First-principles data

When AgAlCd2Te4 [#25] is calculated with rev-vdW-DF2, the density of states N(E) averaged over approximately E_F ± 0.4 eV is 0.044 states/eV per atom.
When a sheet of NbW3Te3SSe4 is calculated with DFT (LDA) (remark: doubtful: it includes the strain energy of another functional's geometry), the mixing enthalpy ΔH_mix with respect to NbW3S4Se4 and NbW3Te4Se4 in the same 2D structure is 2.873 meV per atom.
We ran DFT-PBEsol on the (001) surface of FeSi-type chromium monosilicide (6.8 Å thick) (remark: doubtful) and found that its E_surf is 2.48 J/m2.
When the (001) surface of carobbiite (potassium fluoride) (8.1 Å thick) is calculated with PET-OMAD-S (machine-learned potential), the E_surf is 0.19 J/m2.
We ran DFT-r2SCAN on ordered Pb3Cd0.5Hg0.5SeTe3 [#44] (remark: doubtful: it includes the strain energy of another functional's geometry) and found that its E_mix (ref. Pb3HgSeTe3 and Pb3CdSeTe3, both Amm2) is 0.056 meV per atom.
When Nb substituting for W in WMoO6 [P4mm] (1 in 4) is calculated with rVV10 (remark: doubtful: it includes the strain energy of another functional's geometry), the energy of substitution is 0.42 eV.
We ran AM05 on the (0001) surface of hexagonal chromium disilicide (8.4 Å thick) (remark: doubtful) and found that its work function φ is 4.14 eV. Measurements on CrSi2 (P6222) find a work function of 3.78 eV.
When Au5W3 [#229] is calculated with EAM (force field) (remark: doubtful: the cell is unstable against strain in DFT), the bulk modulus K is 249 GPa.
We ran DFT-PBE on the (001) surface of rock-salt lead monoselenide (6.2 Å thick) and found that its ionization potential is 4.55 eV.
We ran DFT-PBE on hcp elemental rhodium and found that its unit-cell parameter a is 2.726 Å, its unit cell dimension c is 4.387 Å, its ρ_calc is 12.11 g/cm3, its mean NN distance is 2.700 Å and its shortest interatomic distance is 2.700 Å. In experiments on Rh (Fm-3m), the density is 12.42 g/cm³ (293 K, X-ray).
When ordered In0.5Ga0.5BiO3 [#146] is calculated with DFT-PBE, the ΔH_f is -1.42 eV atom⁻¹.
We ran DFT (LDA) on an ultrathin sheet of MoSSe [#164] (layer count 2) and found that its EA is 3.96 eV.